DFT results

low-density a-InGaZnO4 model with ρ = 4.75 g·cm⁻³, O atom (bonded to 1 In, 1 Ga and 1 Zn; to 1 In, 1 Ga and 2 Zn without the defect; 1.49 Å from the defect) at an O vacancy holding one H (charge +1; as H on metal; the missing O was bonded to 2 In and 1 Ga; nearest metals Ga at 1.9 Å, In at 2.4 Å, In at 2.9 Å, Zn at 3.3 Å and Zn at 4.0 Å) | LAK on r2SCAN geometries (remark: such values missed their lab check; a learned potential made the glass) | quadrupole coupling C_Q of ¹⁷O: 4.29 MHz
amorphous InGaZnO_x (In/Ga/Zn molar ratio 2/1/1), O atom (bonded to 1 In, 1 Ga and 1 Zn; 3.50 Å from the defect) at interstitial H (charge +1; as a hydroxyl; nearest metals Zn at 2.4 Å, Ga at 2.5 Å, In at 2.6 Å, In at 2.7 Å and In at 2.7 Å) | HSE06 on r2SCAN geometries (remark: such values missed their lab check; a learned potential made the glass) | quadrupole coupling C_Q of ¹⁷O: 3.04 MHz